Calculated properties

monoclinic hafnium dioxide in P2₁/c, Hᵢ-Al_Hf pair, overall spin moment 1 μB when the defect charge is -1, 0 μB when it is -2, metastable arrangement when it is -1 by DD-r2SCAN (remark: one charge is never the lowest (negative U); it has rearranged away from the named sites) → ΔQ (-1/-2) 3.71 amu^½ Å, max. atomic displacement, -1/-2 0.69 Å
4H-carborundum in P6₃mc, S_Si, cubic-like Si lattice site (k), N↑ − N↓ = 0 at charge 0 and 1 at charge -1 (moments in μB), local-minimum but not lowest-energy structure at charge 0 by hybrid DFT (HSE06) → ΔQ (0/-1) 0.84 amu^½ Å, max. atomic displacement, 0/-1 0.11 Å
diamond cubic elemental silicon, Pt_Si-Ga_Si pair, spin-polarized, total moment 0 μB at charge state +1 and 1 μB at charge state 0 by HISS → ΔQ (+1/0) 2.73 amu^½ Å, max. atomic displacement, +1/0 0.14 Å
beta-Si3N4 in P63/m, C on N's site, on the N site with 3 Si neighbours at a mean 1.73 Å, net spin 1 μB at charge 0 and 0 μB at charge -1, in a metastable form at charge -1 by DD-r2SCAN → ΔQ (0/-1) 0.97 amu^½ Å, max. atomic displacement, 0/-1 0.10 Å
alpha-quartz silicon dioxide in P3₂21, Zn_Si, spin-polarized, total moment 2 μB at charge state +2 and 1 μB at charge state +1 by DFT (r2SCAN) (remark: it has rearranged away from the named sites; the same atoms are lower as another defect; the spin is unsure; one charge would lose its carrier to a band) → ΔQ (+2/+1) 3.26 amu^½ Å, max. atomic displacement, +2/+1 0.28 Å
α-gallium(III) nitride, Sb_N, spin-polarized, total moment 1 μB at charge state +1 and 0 μB at charge state 0 by DD-r2SCAN → ΔQ (+1/0) 1.46 amu^½ Å, max. atomic displacement, +1/0 0.09 Å
corundum (aluminium oxide), Ru_Al, spin-polarized, total moment 0 μB at charge state -1 and 1 μB at charge state -2 by DFT (r2SCAN) (remark: one charge is never the lowest (negative U)) → ΔQ (-1/-2) 1.73 amu^½ Å, max. atomic displacement, -1/-2 0.24 Å